Compound; Space group; Case; Functional; Remark; Result
RuAl6Si2; P-62m; (10-10) surface, 17.5 Å film; r²SCAN; -; workfunction 3.88 eV
Sc2HfGa; P4/mmm; (110) surface, 9.0 Å film; MS-PBEl; -; calculated electronic band gap 0.00 eV
Mg3CdZn4O8; C2; -; GGA-PBEsol; -; B_0 118 GPa
ZrCu2Ga; P6_3/mmc; -; PET-OMat-S (machine-learned potential); -; "elastic tensor component C44 59.18 GPa; Poisson's ratio (Voigt–Reuss–Hill average) 0.310; polycrystalline P-wave velocity 4.988 km/s; polycrystalline transverse sound velocity 2.618 km/s; Θ_D (elastic) 350.0 K"
IrAl3; Pnma; (100) surface, 10.6 Å film; HSE; doubtful: it includes the strain energy of another functional's geometry; surface energy σ 2.19 J m-2
Sc4AuSeS2; P2/m; -; HISS; -; DOS within ~0.4 eV of E_F 0.423 states/eV per atom
NiAg8; I4/mmm; -; GGA-PBEsol; -; "DOS within ~0.2 eV of E_F 0.335 states/eV per atom; Voigt–Reuss–Hill shear modulus 38.68 GPa; Young's modulus (Voigt–Reuss–Hill average) 105.3 GPa; elastic tensor component C11 186.1 GPa; elastic tensor component C12 78.62 GPa; elastic tensor component C13 115.1 GPa"
Pd3Te4; C2/m; -; SevenNet-0 (machine-learned potential); -; formation energy per atom -0.39 eV per atom
K2Sn2S5; C2/c; neutral S vacancy defect (VS) (site 3 of 3), 36-site supercell, all Δμ = 0 relative to the elemental phases; optB86b-vdW; doubtful: it includes the strain energy of another functional's geometry; ΔE_f 1.34 eV
Ca3La2; R-3m; -; r²SCAN; -; formation energy per atom 0.02 eV per atom
NbRu3; -; (0001) thin film, film thickness ~9 Å; LDA (VWN); -; DOS within ~0.2 eV of E_F 0.971 states/eV per atom
NbW2Mo3; Cmmm; neutral W vacancy defect (VW), 36-site supercell, all Δμ = 0 relative to the elemental phases; r²SCAN+rVV10; -; ΔE_f 4.12 eV
Ti2Sn2S5Se3; Cm; neutral Sn-on-Se antisite (next to 2 Sn and 1 Ti), 24-atom cell, from the pure elements; HSE; doubtful: it includes the strain energy of another functional's geometry; ΔE_f -0.05 eV
AuPS2; Pm; isolated sheet, 3-layer; rev-vdW-DF2; -; cleavage energy 0.36 J m-2
Cd5S2Se2Te; P1; neutral Cu interstitial (Cu_i), cell size N_atoms = 30; r²SCAN; -; max. displacement of host atoms 0.180 Å
Sn6Se5; C2/m; -; r²SCAN; -; average distance from Se to its 6 nearest neighbors 3.010 Å
WNiAl; Cmmm; (0 1 0) surface plane, thickness t = 14.7 Å; HSE; doubtful: it includes the strain energy of another functional's geometry; surface energy σ 3.54 J m-2
Hg2Mg7ZnSe2Te8; Cm; -; HSE; doubtful: it includes the strain energy of another functional's geometry; energy of mixing ΔE_mix (reference states: HgZn4SeTe4 and HgMg4SeTe4, both in space group R3m) 0.443 meV/atom
Sc4Ge3; I-43d; In atom occupying a Ge lattice site (InGe), substitution level 1/12; TM; doubtful: the average over energy may be far from the value at the Fermi level itself, and can even change the other way; DOS within ~0.4 eV of E_F 0.453 states/eV per atom
La2WN4; Fddd; (001) surface, 16.4 Å film; HSE; -; "nearest-neighbor distance averaged over all atoms 2.026 Å; vertical distance between the film's topmost and bottommost nuclei 14.77 Å; separation of the closest pair of atoms 1.855 Å"
Mg4IrRh3; R-3m; (10-10) surface, 5.0 Å film; optB88-vdW; doubtful: it includes the strain energy of another functional's geometry; surface energy σ 1.72 J m-2
VTiSi4; F222; -; HSE; -; calculated electronic band gap 0.00 eV
Pd4AuIn; C2/m; (1 0 0) surface plane, thickness t = 4.2 Å; HISS; -; DOS within ~0.2 eV of E_F 0.286 states/eV per atom
B3N2P; I-4m2; (1 0 0) surface plane, thickness t = 5.5 Å; rev-vdW-DF2; -; E_vac − E_VBM 4.72 eV